* CuSbOS in R3m, P = 4 GPa: DFT (PBE) lattice constant a 3.865 Å, lattice constant c 15.55 Å, density 5.779 g/cm³, mean distance to the nearest neighbour 2.245 Å, shortest distance from S to its first shell of neighbours 2.258 Å, longest distance from S to its first shell of neighbours 2.470 Å
* β-Si3N4 in P63/m, +2% uniaxial strain along [0001]: DFT (PBEsol) lattice constant a 7.598 Å, lattice constant c 2.969 Å, density 3.138 g/cm³, mean distance to the nearest neighbour 1.737 Å, shortest distance from Si to its first shell of neighbours 1.734 Å, longest distance from Si to its first shell of neighbours 1.755 Å [expt.: unstrained Si3N4 (β, P63/m): a = 7.608, c = 2.911 Å, density = 3.1 g/cm³ (ceramic, hot-pressed)]
* InSn3 in Fm-3m: DFT (PBEsol) lattice constant a 7.498 Å, density 7.420 g/cm³, mean distance to the nearest neighbour 3.247 Å
* Y2GeSiO7 in Cm, -0.75% biaxial strain in the (010) plane: DFT (PBE) lattice constant a 6.929 Å, lattice constant b 9.227 Å, lattice constant c 4.857 Å, density 4.274 g/cm³, mean distance to the nearest neighbour 1.793 Å, shortest distance from Ge to its first shell of neighbours 1.752 Å
* SnSiS2Se2, 2D slab: DFT (r2SCAN) lattice constant a 3.570 Å, lattice constant b 6.231 Å, mean distance to the nearest neighbour 2.439 Å, height between the outermost atoms 2.926 Å, shortest distance from Sn to its first shell of neighbours 2.567 Å, longest distance from Sn to its first shell of neighbours 2.652 Å
* Ga2AlAs3 in P3m1: DFT (PBE) lattice constant a 4.063 Å, lattice constant c 9.944 Å, density 4.569 g/cm³, mean distance to the nearest neighbour 2.485 Å
* TiNbO4 in I-4m2, +1.5% [001] uniaxial strain: DFT (PBEsol) lattice constant a 3.886 Å, lattice constant c 9.716 Å, density 4.636 g/cm³, mean distance to the nearest neighbour 1.985 Å, shortest distance from Nb to its first shell of neighbours 1.985 Å, longest distance from Nb to its first shell of neighbours 2.018 Å
* MoReS2Se2 in P-6m2, ε_biax = +3.6% in the (0001) plane: PBE+D3(BJ) lattice constant a 3.264 Å, lattice constant c 12.15 Å, density 7.472 g/cm³, mean distance to the nearest neighbour 2.475 Å, shortest distance from Se to its first shell of neighbours 2.523 Å, longest distance from Se to its first shell of neighbours 2.523 Å